Calculated properties

With transition-state theory on rev-vdW-DF2//r2SCAN+rVV10, we obtain for the ligand transfer F* + SiCl4 → Cl* + SiFCl3, which hands Cl to a top Al atom (originally bonded to 5 F) on AlF3 in amorphous form (1.39 nm² cell) (remark: r2SCAN+rVV10 missed its lab check on barriers; a higher saddle may lie on the way; one site of one small amorphous model; the barrier may be largely the molecule's release from another site) a log10 of the pseudo-first-order rate constant in s⁻¹ per free site, from the gas at 1 Torr and 150 °C of -5.8, a log10 of the pseudo-first-order rate constant in s⁻¹ per free site, from the gas at 1 Torr and 250 °C of -4.6, a log10 of the pseudo-first-order rate constant in s⁻¹ per free site, from the gas at 1 Torr and 350 °C of -3.7, a log10 k (k in s⁻¹) at 150 °C, starting from the adsorbed state of -0.7, a log10 k (k in s⁻¹) at 250 °C, starting from the adsorbed state of 1.7 and a log10 k (k in s⁻¹) at 350 °C, starting from the adsorbed state of 3.2. With transition-state theory on HSE06-D3(BJ)//r2SCAN+rVV10, we obtain for the etch step *TiF2 + HF(g) → *TiF2-F + H (on 1 O) (HF splitting its H-F bond; once the site has reacted with 2 HF) on adsorbate-free anatase TiO2(101) (1.16 nm² cell) (remark: not checked against measurements; a lower path may exist) a log10 of the pseudo-first-order rate constant in s⁻¹ per free site, from the gas at 1 Torr and 25 °C of 3.6, a log10 of the pseudo-first-order rate constant in s⁻¹ per free site, from the gas at 1 Torr and 250 °C of 3.0, a log10 of the pseudo-first-order rate constant in s⁻¹ per free site, from the gas at 1 Torr and 600 °C of 2.8, a log10 k (k in s⁻¹) at 25 °C, starting from the adsorbed state of 4.2, a log10 k (k in s⁻¹) at 250 °C, starting from the adsorbed state of 7.7 and a log10 k (k in s⁻¹) at 600 °C, starting from the adsorbed state of 9.6.